1. CrTe7O16 [P1]: r2SCAN magnetic moment 0.00 μB/atom